Simulation summary

RPBE gives silicon solute at the Σ3[1-10](111) symmetrical tilt grain boundary in body-centered cubic molybdenum (one solute per 0.69 nm² of boundary area) (remark: the same calculation in r2SCAN missed its lab check) a segregation energy from a substitutional site in bulk Mo (negative if bound) (most stable site) of -0.86 eV.